{"compound": "Zr2MgAs2", "space_group": "P4/mbm, #127", "method": "PET-OMAD-S (machine-learned potential)", "ΔE_f [eV atom⁻¹]": -0.93}
{"compound": "Pd4HfCa3", "space_group": "P4/mmm, #123", "system": "zirconium-for-hafnium substitution, 1 in 4", "method": "DFT-HSE06", "substitution energy E_sub [eV]": 0.01}